Calculated properties

Crystal  Symmetry  System  Functional  Calculated smallest direct gap [eV]  Energy relative to the unstrained cell [meV/atom]  Uniaxial stress, positive in tension [GPa]
GaVO<sub>4</sub>  #63  -1.5% uniaxial strain along [100]  DFT-HSE06  4.973  1.823  -3.266